First-principles data

r2SCAN+rVV10 predicts that SrAs in R-3m has a mass density of 4.42 g/cc, an E_hull (compound itself excluded from the hull) of 56 meV per atom, a cohesive energy (E_coh) of 3.74 eV atom⁻¹ and a DOS at the Fermi level of 0.34 per eV per atom.

r2SCAN+rVV10 predicts that Cs2GeBr4 in Cmcm has a mass density of 4.07 g/cc, an E_hull (compound itself excluded from the hull) of 13 meV per atom and a cohesive energy (E_coh) of 3.11 eV atom⁻¹.

r²SCAN predicts that TiCrH4 in R-3m has a mass density of 4.11 g/cc, an E_hull (compound itself excluded from the hull) of -2 meV per atom, a cohesive energy (E_coh) of 3.20 eV atom⁻¹ and a DOS at the Fermi level of 0.25 per eV per atom.

r²SCAN gives La2NI2Cl in Ibam a mass density of 5.25 g/cc, an E_hull (compound itself excluded from the hull) of -30 meV per atom and a cohesive energy (E_coh) of 4.86 eV atom⁻¹.